Computed values

| formula | observed | functional | remark | result |
|---|---|---|---|---|
| L10 NbIr(101) on TiO2(100) (P42/mnm) | - | r²SCAN+rVV10 with HSE06 band edges | this method failed a lab check: a barrier's change between two metals on one substrate | n-type Schottky barrier 0.507 eV; p-type Schottky barrier 2.87 eV |
| Fm-3m Cu(110) on P21/m V2O5(001) | - | r²SCAN+rVV10 with HSE06 band edges | this method failed a lab check: a barrier's change between two metals on one substrate | n-type Schottky barrier 0.323 eV; p-type Schottky barrier 2.51 eV |
| fcc Ag(111) on orthorhombic LiC(101) | - | r²SCAN+rVV10 with HSE06 band edges | this method failed a lab check: a barrier's change between two metals on one substrate | n-type Schottky barrier 1.37 eV; p-type Schottky barrier 3.28 eV |
| Im-3m Ta(110) on P21/c PrCuS2(001) | - | r²SCAN+rVV10 with HSE06 band edges | this method failed a lab check: a barrier's change between two metals on one substrate; 4f levels left out | n-type Schottky barrier 0.892 eV; p-type Schottky barrier 1.16 eV |
| rutile RuO2(100) on monoclinic Ga2Se3(010) | - | r²SCAN+rVV10 with HSE06 band edges | this method failed a lab check: a barrier's change between two metals on one substrate | n-type Schottky barrier 1.50 eV; p-type Schottky barrier 0.560 eV |
| B2 HoMg(110) on zinc-blende AlSb(110) | - | r²SCAN+rVV10 with HSE06 band edges | this method failed a lab check: a barrier's change between two metals on one substrate; 4f levels left out | n-type Schottky barrier 0.816 eV; p-type Schottky barrier 0.739 eV |
| 1L GeSe in contact with Os(10-10) | - | r²SCAN+rVV10 with HSE06 band edges | the sheet didn't stay whole; this method failed a lab check: a barrier's change between two contacts, against spectra | n-type Schottky barrier 0.966 eV; p-type Schottky barrier 0.904 eV |
| YGe deposited on Ge(001) | - | r²SCAN with HSE06 band edges | - | n-type Schottky barrier 0.512 eV; p-type Schottky barrier 0.140 eV |
| Fm-3m CoSi2(111) on Pm-3m RbAu(110) | - | r²SCAN+rVV10 with HSE06 band edges | this method failed a lab check: a barrier's change between two metals on one substrate | n-type Schottky barrier 0.129 eV; p-type Schottky barrier 0.0508 eV |
| D03 LaMg3(111) on α-ThSiO4(110) | - | r²SCAN+rVV10 with HSE06 band edges | this method failed a lab check: a barrier's change between two metals on one substrate | n-type Schottky barrier 1.28 eV; p-type Schottky barrier 5.53 eV |
| Pt(111) coating on ZrO2(101) (tetragonal zirconia type) | - | r²SCAN+rVV10 with HSE06 band edges | - | n-type Schottky barrier 2.64 eV |
| IrO2 deposited on InGaP2(001) | - | r²SCAN with HSE06 band edges | this method failed a lab check: a barrier's change between two contacts on one III–V crystal; this method failed a lab check: a barrier's change between two nitrides or other such compounds on Si or Ge | n-type Schottky barrier 0.956 eV; p-type Schottky barrier 0.778 eV |
| fcc Ag(110) on monoclinic MgGeO3(010), lattice match 2 | - | r²SCAN+rVV10 with HSE06 band edges | this method failed a lab check: a barrier's change between two metals on one substrate | n-type Schottky barrier 0.695 eV; p-type Schottky barrier 3.89 eV |
| Im-3m Fe(100) on F-43m CdS(100), fit 2 | - | r²SCAN+rVV10 with HSE06 band edges | this method failed a lab check: a barrier's change between two metals on one substrate | n-type Schottky barrier 0.339 eV; p-type Schottky barrier 1.77 eV |
| tetragonal TaO2(100) on rhombohedral Al4C3(0001) | - | r²SCAN+rVV10 with HSE06 band edges | this method failed a lab check: a barrier's change between two metals on one substrate | n-type Schottky barrier 0.318 eV; p-type Schottky barrier 1.82 eV |
| Pt(111) coating on HfO2(−111) (baddeleyite type) | Pt on HfO2: Schottky barrier for electrons = 3.3 eV (film, from band gap minus valence band offset, XPS) | r²SCAN+rVV10 with HSE06 band edges | - | n-type Schottky barrier 2.75 eV |
| TiAl(101) coating on ZrO2(110) (polar orthorhombic hafnia type) | - | r²SCAN+rVV10 with HSE06 band edges | - | n-type Schottky barrier 1.38 eV |
| Fm-3m Co2FeAl(110) on Fd-3m La2Hf2O7(110) | - | r²SCAN+rVV10 with HSE06 band edges | this method failed a lab check: a barrier's change between two metals on one substrate | n-type Schottky barrier 2.61 eV; p-type Schottky barrier 3.29 eV |
| Tm deposited on GaAs(001) | Tm on GaAs: Schottky barrier for electrons = 0.72 eV (film, 1e+16 carriers per cm³, MOCVD-grown GaAs, metal deposited in UHV, I-V) | r²SCAN with HSE06 band edges | this method failed a lab check: a barrier's change between two contacts on one III–V crystal; this method failed a lab check: a barrier's change between two nitrides or other such compounds on Si or Ge; 4f levels left out | n-type Schottky barrier 0.0598 eV; p-type Schottky barrier 1.17 eV |
| Pm-3n Mo3Ga(110) on I-42d CuAlSe2(101) | - | r²SCAN+rVV10 with HSE06 band edges | this method failed a lab check: a barrier's change between two metals on one substrate | n-type Schottky barrier 1.13 eV; p-type Schottky barrier 1.18 eV |
| Zr3Si2 deposited on Ge(111) | - | r²SCAN with HSE06 band edges | - | n-type Schottky barrier 0.790 eV; p-type Schottky barrier -0.138 eV |
| hexagonal C(0001) on orthorhombic SiSe2(110) | - | r²SCAN+rVV10 with HSE06 band edges | this method failed a lab check: a barrier's change between two metals on one substrate | n-type Schottky barrier 0.884 eV; p-type Schottky barrier 1.77 eV |
| cubic ZrB12(110) on rhombohedral BiI3(01-12) | - | r²SCAN+rVV10 with HSE06 band edges | this method failed a lab check: a barrier's change between two metals on one substrate | n-type Schottky barrier 0.674 eV; p-type Schottky barrier 1.33 eV |
| fcc Pt(100) on monoclinic TaON(111) | - | r²SCAN+rVV10 with HSE06 band edges | this method failed a lab check: a barrier's change between two metals on one substrate | n-type Schottky barrier 0.901 eV; p-type Schottky barrier 2.18 eV |